Computed values

Crystal & Space group & System & Method & Remark & Result \\
\hline
Zr$_3$VSe$_8$ & R$\bar{3}$m & - & r2SCAN+D3(BJ) & - & density of states N(E) averaged over approximately E$_F$ ± 0.4 eV 0.332 states/eV per atom; spin polarization near the Fermi level 63.76 %; maximum local spin moment 1.504 μ_B \\
CrFePt6 & P4/mmm & Zn substituting for Fe, 1 in 4 & DFT-PBEsol & - & density of states N(E) averaged over approximately E$_F$ ± 0.4 eV 1.116 states/eV per atom; spin polarization near the Fermi level 17.75 %; total spin magnetic moment of the cell 23.32 μ_B; maximum local spin moment 3.239 μ_B \\
MgCu$_2$Zn$_4$ & I4/mmm & indium-on-magnesium substitution, substituted fraction x = 1/4 & DFT-PBEsol & - & density of states N(E) averaged over approximately E$_F$ ± 0.4 eV 0.301 states/eV per atom \\
Y2HfZrN4 & P2/m & - & DFT (LDA) & doubtful & density of states N(E) averaged over approximately E$_F$ ± 0.4 eV 0.265 states/eV per atom \\